First-principles data

amorphous multicomponent oxide with In, Ga and Zn cations in a mole ratio of 2:1:3, Zn atom (neighbours O at 1.92, 1.96 and 1.99 Å; H at 1.65 Å; nearest metal Zn at 2.59 Å; 1.65 Å from the defect) at interstitial H (charge -1; as H on metal; nearest metals Zn at 1.6 Å, Zn at 1.7 Å, Ga at 2.5 Å, Zn at 2.5 Å and Ga at 3.0 Å) by r2SCAN (remark: not checked against measurements; a learned potential made the glass; usually not the lowest form at this charge; without the cell's charged background, about 0.2 eV higher per unit of positive charge; with the core hole its sign may differ) => initial-state Zn 1s binding-energy shift (relative to its element's mean in the defect-free film) 0.72 eV, initial-state Zn 1s binding-energy shift (relative to the same atom without the defect) 0.44 eV
P42/nmc-phase Hf0.5Zr0.5O2 whose cation sites are 6.25% Lu and whose O sites are 1.56% vacant, the vacancies compensating the dopant, clamped to the polar phase's (111) plane at -2% biaxial strain, in its own lowest orientation, one quasi-random Hf15Zr15Lu2O63 cell by r2SCAN (remark: the same calculation in r2SCAN+rVV10 missed its lab check; the tetragonal cell is distorted, and is tetragonal only on average) => energy relative to the polar Pca21 film 5.6 meV per formula unit